DFT results

## the reaction BHOC(CH3)(CHC(CH3)(O))* → BOC(CH3)(CHC(CH3)(O))* + H* on Ru(0001)
RPBE//rev-vdW-DF2 results
forward barrier Ea,fwd, referenced to the adsorbed reactant: 0.38 eV